First-principles data

Crystal & Space group & Case & Method & Strain energy [meV atom⁻¹] & Mean biaxial stress (tension positive) [GPa] \\
\hline
HfZr2TiO8 & P-42m & +1.5% biaxial strain in the (001) plane, other dimensions held & PET-OMat-S+D3(BJ) (machine-learned potential) & 7.429 & 7.011 \\
L12 FePd3 & Pm-3m & +2.4% biaxial strain in the (110) plane, other dimensions held & MEAM (force field) & 18.31 & 8.016 \\